## IrF* → Ir* + F* on Ir(111)
harmonic transition-state theory on r²SCAN+rVV10//rev-vdW-DF2 results
remark: the same calculation in rev-vdW-DF2 missed its lab check on barriers
log10(kf/s⁻¹) at 200 °C: -2.5
log10(kf/s⁻¹) at 300 °C: 0.1
log10(kf/s⁻¹) at 400 °C: 2.0
lg(k_rev/s⁻¹) at 300 °C, site-normalised, unit coverages: 12.8

## reaction Rh(hfac)* + H* → Rh* + Hhfac* on Rh(111), Hhfac: hexafluoroacetylacetone (enol), hfac: hexafluoroacetylacetonate
harmonic transition-state theory on r²SCAN+rVV10//rev-vdW-DF2 results
remark: the same calculation in rev-vdW-DF2 missed its lab check on barriers; the saddle is only one stage's, and another may be higher; DFT didn't follow the whole path; the slab's lower magnetic state isn't used
log10 of the forward rate constant in s⁻¹ at 200 °C, per site at unit coverages: 2.4
log10 of the forward rate constant in s⁻¹ at 300 °C, per site at unit coverages: 4.2
log10 of the forward rate constant in s⁻¹ at 400 °C, per site at unit coverages: 5.5
lg(k_rev/s⁻¹) at 300 °C, site-normalised, unit coverages: 7.5